Computed values

Task: estimate the DFT-HSE06 result for Cd_Pt in L12 PtFe3 (on 1 of 8 sublattice sites) (remark: doubtful: the cells may be in different spin or electronic states, so their differences needn't come from the stated change).
Answer: density of states within about 0.4 eV of the Fermi energy 0.277 states/eV per atom, degree of spin polarisation around E_F -24.48 %, net magnetic moment of the simulation cell (spin only) 77.38 μB and maximum local spin moment 3.289 μB

Q: What does PBEsol+DMFT give for the (110) face of GaRhVTi (F-43m, no. 216) (6.5 Å thick film)?
A: The maximum long-time d-shell magnetic moment in the paramagnetic phase is 2.736 μB and the instantaneous d-shell moment (maximum over sites) is 3.084 μB.

Q: What does DFT-r2SCAN give for neutral Hg_Mg (site 2 of 2) in HgCd4Mg2Se7 (R3m, no. 160) (42-site supercell)?
A: The mean radial displacement of the defect's first coordination shell (positive outward) is 0.093 Å and the maximum change in position of a host atom is 0.126 Å.

Task: estimate the HSEsol result for the (10-10) face of IrF3 (R-3c, no. 167) (5.7 Å thick film).
Answer: electron affinity (EA) 5.57 eV

Q: What does DFT-PBEsol give for Sc_Ta (site 1 of 2) in Ta4SrO11 (P6_322, no. 182) (on 1 of 8 sublattice sites)?
A: The theoretical largest energy gap near the Fermi level is 3.828 eV and the theoretical highest occupied to lowest unoccupied eigenvalue gap is 0.000 eV.

Task: estimate the GAM result for the (001) face of BiSn2Ag (Cmcm, no. 63) (12.8 Å thick film) (remark: doubtful: it includes the strain energy of another functional's geometry).
Answer: surface energy 0.52 J m-2

Q: What does DFT-PBEsol give for neutral v_Rb in CuRbCl3 (C2/c, no. 15) (40-site supercell)?
A: The net magnetic moment of the simulation cell (spin only) is 7 μB and the maximum local spin moment is 0.502 μB.

Task: estimate the SOGGA result for a (100) film of NiS2 (about 9 Å thick).
Answer: work function Φ 5.10 eV